When MoCo₅(101̄0) in P6̄2m (7.5 Å film) is calculated with r2SCAN+rVV10, the E_surf is 2.99 J/m2.

We ran PET-OMat-S (machine-learned potential) on the (110) surface of TaVRuAl in F-43m (6.6 Å film) and found that its E_surf is 2.17 J/m2.

When UWC₂(0 0 1) in Pnma (11.0 Å film) is calculated with DFT-PBEsol, the E_surf is 3.42 J/m2.

We ran BEEF-vdW on PtAg₅(101̄0) in P6̄2m (8.5 Å film) (remark: doubtful: it includes the strain energy of another functional's geometry) and found that its E_surf is 0.88 J/m2.

We ran MACE-MPA-0 (machine-learned potential) on CaZn₄Al₂(1 0 1) in I4/mmm (8.2 Å film) and found that its E_surf is 0.74 J/m2.

We ran WC on Fe₂Co₂PtNi(101̄0) in P3̄m1 (7.0 Å film) (remark: doubtful: it includes the strain energy of another functional's geometry) and found that its E_surf is 2.22 J/m2.

We ran HISS on the (100) surface of Sr2MgIn2 in P4/mbm (7.9 Å film) (remark: doubtful: it includes the strain energy of another functional's geometry) and found that its E_surf is 0.60 J/m2.

When GdGa₂(112̄0) in P6/mmm (6.3 Å film) is calculated with MACE-MPA-0 (machine-learned potential), the E_surf is 1.13 J/m2.

When Ni₆Zn₂C(1 1 1) in Fm3̄m (12.5 Å film) is calculated with PET-OMat-S (machine-learned potential), the E_surf is 1.76 J/m2.

When the (001) surface of Ag8Zn2Ga in C2/m (12.2 Å film) is calculated with HSEsol (remark: doubtful: it includes the strain energy of another functional's geometry), the E_surf is 1.23 J/m2.

We ran r2SCAN+SOC on ordered Cs₀.₅Rb₀.₅HCl₂(1 0 0) in I422 (10.7 Å film) (remark: doubtful: it includes the strain energy of another functional's geometry) and found that its E_surf is 0.12 J/m2.

When alpha-WB(1 0 0) (7.8 Å film) is calculated with DFT-HSE06 (remark: doubtful: it includes the strain energy of another functional's geometry), the E_surf is 4.03 J/m2.

When the (010) surface of Y3GaSe2 in Immm (14.4 Å film) is calculated with DFT-r2SCAN, the E_surf is 0.72 J/m2.

We ran MACE-MPA-0 (machine-learned potential) on NbRu₃Ge₂(1 1 0) in P4/mmm (8.5 Å film) and found that its E_surf is 1.63 J/m2.

When the (11-20) surface of Ni2CuAl5 in R3m (4.2 Å film) is calculated with DFT-HSE06 (remark: doubtful: it includes the strain energy of another functional's geometry), the E_surf is 1.40 J/m2.

When the (110) surface of LiNbOsSn in F-43m (11.1 Å film) is calculated with vdW-DF3-opt1 (remark: doubtful: it includes the strain energy of another functional's geometry), the E_surf is 2.15 J/m2.

When Ag₂Al(1 0 0) in P4/nmm (7.1 Å film) is calculated with DFT-HSE06 (remark: doubtful: it includes the strain energy of another functional's geometry), the E_surf is 0.91 J/m2.

We ran optB88-vdW on the (110) surface of NaCaP in F-43m (4.7 Å film) (remark: doubtful: it includes the strain energy of another functional's geometry) and found that its E_surf is 0.67 J/m2.

We ran DFT-PBEsol on Y₃Ru₂In(1 1 0) in P4/mmm (9.7 Å film) and found that its E_surf is 1.45 J/m2.

When the (100) surface of Fr2TaOCl5 in I4mm (10.6 Å film) is calculated with HISS (remark: doubtful: it includes the strain energy of another functional's geometry), the E_surf is 0.08 J/m2.

We ran DFT-HSE06 on TaNb₂Mo₃(0 1 0) in Cmmm (9.2 Å film) (remark: doubtful: it includes the strain energy of another functional's geometry) and found that its E_surf is 2.69 J/m2.

We ran DFT-HSE06 on MgYAu₂(101̄0) in P6₃/mmc (12.0 Å film) (remark: doubtful: it includes the strain energy of another functional's geometry) and found that its E_surf is 1.41 J/m2.

We ran DFT-r2SCAN on MoCoNi₂(1 0 0) in I4/mmm (3.5 Å film) and found that its E_surf is 2.85 J/m2.

When Zr₅TiZn₆(0 1 0) in Cmmm (13.8 Å film) is calculated with SevenNet-0 (machine-learned potential), the E_surf is 1.51 J/m2.

We ran WC on the (110) surface of TaRuAu in I4mm (9.3 Å film) (remark: doubtful: it includes the strain energy of another functional's geometry) and found that its E_surf is 2.09 J/m2.

When the (110) surface of ZnCN2 in I-42d (12.4 Å film) is calculated with r2SCAN+D3(BJ), the E_surf is 0.52 J/m2.

We ran MS-B86bl on Sr₂P(112̄0) in R3̄m (8.8 Å film) (remark: doubtful: it includes the strain energy of another functional's geometry) and found that its E_surf is 0.54 J/m2.

When the (110) surface of Sc3Pd2 in P4/mmm (9.2 Å film) is calculated with DFT (LDA) (remark: doubtful: it includes the strain energy of another functional's geometry), the E_surf is 1.42 J/m2.

We ran DFT-HSE06 on LaAgO(1 0 0) in P4/nmm (10.0 Å film) (remark: doubtful: it includes the strain energy of another functional's geometry) and found that its E_surf is 0.73 J/m2.

We ran HISS+SOC on BaIrGe(1 0 0) in P4/nmm (4.2 Å film) (remark: doubtful: it includes the strain energy of another functional's geometry) and found that its E_surf is 0.90 J/m2.

We ran DFT-HSE06 on CaAuZn₃(1 1 0) in Cmcm (20.5 Å film) (remark: doubtful: it includes the strain energy of another functional's geometry) and found that its E_surf is 0.75 J/m2.

We ran DFT-HSE06 on TlSe-type In₀.₅Ga₀.₅Se(1 0 0) (12.1 Å film) (remark: doubtful: it includes the strain energy of another functional's geometry) and found that its E_surf is 0.12 J/m2.